Computed values

LDA run on orthorhombic Al₂O₈PSb in #16 (remark: doubtful: it includes the strain energy of another functional's geometry) finished: formation enthalpy = -2.0 eV atom⁻¹
PBE+D3(BJ) run on trigonal platinum diphosphide in #164 finished: density = 9.841 g cm⁻³, avg. NN distance r_NN = 2.421 Å, cell length a = 3.322 Å, c = 4.537 Å, ⟨d⟩ from the P site to its 3 NNs = 2.400 Å; vs experiment: PtP2 (Pa-3): density = 9.01 g/cm³
PET-OMat-S (machine-learned potential) run on orthorhombic LiSScTe in #25, biaxially strained by -1% in the (001) plane finished: volume per atom = 22 Å^3/atom
WC run on rhombohedral manganese tin selenide (MnSnSe₃) in #146, uniaxial [0001] strain of -1% finished: net magnetic moment μ = 0.7 Bohr magnetons per atom